| Crystal | Space group | System | Functional | Result | measured |
|---|---|---|---|---|---|
| La2Sn2O7 | Fd-3m | C substituting for O (next to 2 Sn), 1 in 28 | DD-RSH-CAM | computed widest gap near the Fermi level 3.549 eV; computed gap between filled and empty levels 3.549 eV; net spin moment of the cell 2 μB; largest spin moment on one atom 1.201 μB | undoped La2Sn2O7 (pyrochlore, Fd-3m): band gap 4.3 eV |
| pyrochlore Sc2Mn2O7 | - | Re substituting for Mn, site fraction 1/8 | GAM | computed gap between filled and empty levels 0.000 eV | - |
| Ca2Cu4Zn3Al | P-4m2 | - | optPBE-vdW | density of states within about 0.4 eV of the Fermi level 0.438 states/eV per atom | - |
| C14 Laves phase CaCd2 | - | Na substituting for Ca, site fraction 1/12 | DFT-HSE06 | density of states within about 0.4 eV of the Fermi level 0.381 states/eV per atom | - |